First-principles data

C2 Nb1 Ta1 (R3m); LDA; density of states within about 0.4 eV of the Fermi level 0.347 states/eV per atom
InAl3P4 (R3m), neutral Al vacancy (site 1 of 3), 32-atom cell; mTASK (remark: doubtful: the moment doesn't fit the electron count, so bands are partly filled on this k-mesh); net spin moment of the cell 1.517 μB; largest spin moment on one atom 0.271 μB